Formula, Symmetry, Functional, Remark, Enthalpy of formation [eV per atom]
LaGaOSe2, "Pca21, orthorhombic", r²SCAN+D3(BJ)-ATM, doubtful: it includes the strain energy of another functional's geometry, -2.08
ordered Mg0.8Zn0.2O, "R-3m, rhombohedral", AM05, -, -2.49
barium sulfide (Ba6S5), "C2/m, monoclinic", r²SCAN, -, -2.19
ZrNiCdAl intermetallic, "P-6m2, hexagonal", r²SCAN, -, -0.26
Ba2MgCdZn2Se6, "C2/m, monoclinic", LDA, -, -1.25
Hf8TeSeS2, "Imm2, orthorhombic", r²SCAN+SOC, doubtful: it includes the strain energy of another functional's geometry, -0.92
chromium molybdenum osmium silicide (CrMo2Os6Si3), "Immm, orthorhombic", OFR2, doubtful: it includes the strain energy of another functional's geometry, 0.00
copper mercury gallium selenide (CuHg2GaSe4), "I-4, tetragonal", r²SCAN, -, -0.42
Ba2SnTe3, P-3m1, r²SCAN, -, -1.45
Ba2AlO3Br, "P4/nmm, tetragonal", GGA-PBEsol, -, -2.77
SnSeS4, "P2/m, monoclinic", BEEF-vdW, -, -0.07
HfNiCuIn intermetallic, "F-43m, cubic", GGA-PBEsol, -, -0.34
Ti2Ni3, C2/m, r²SCAN, -, -0.35
β-BaZn2As2, I4/mmm, GGA-PBEsol, -, -0.66
strontium bismuth oxide (SrBi2O4), "C2/m, monoclinic", optB88-vdW, doubtful: it includes the strain energy of another functional's geometry, -1.95
ordered Sr0.75Ca1.25As, "C2, monoclinic", SCAN+rVV10, -, -1.01